{"formula": "La2SnF8", "sg": "R-3m", "xc": "HSE06", "calculated smallest direct gap [eV]": 5.01}
{"formula": "YBiO₄", "sg": "I4₁/amd, no. 141", "xc": "HSE06", "calculated smallest direct gap [eV]": 2.53, "calculated band-gap energy (incl. SOC) [eV]": 2.55}
{"formula": "NiTiO₃", "sg": "Imm2, no. 44", "xc": "r2SCAN", "calculated smallest direct gap [eV]": 1.72}
{"formula": "Cd2PI", "sg": "I-42d", "xc": "HSE06", "calculated smallest direct gap [eV]": 1.99, "calculated band-gap energy (incl. SOC) [eV]": 1.85}
{"formula": "CaBiO₂Cl", "sg": "P2₁/m, no. 11", "xc": "HSE06", "calculated smallest direct gap [eV]": 4.96}
{"formula": "Cd6Te5S", "sg": "P-421m", "xc": "r²SCAN+rVV10", "calculated smallest direct gap [eV]": 1.13}
{"formula": "SiC", "sg": "P3m1, no. 156", "xc": "r2SCAN", "calculated smallest direct gap [eV]": 2.83, "experiment": "SiC (3C, F-43m): smallest direct gap 6.0 eV (298 K)"}
{"formula": "ordered Rb₀.₅K₀.₅TaTeO₆", "sg": "C222₁, no. 20", "xc": "HSE06", "calculated smallest direct gap [eV]": 3.95, "mass per unit volume [g/cm^3]": 5.73, "formation energy with respect to competing phases [meV atom⁻¹]": -1}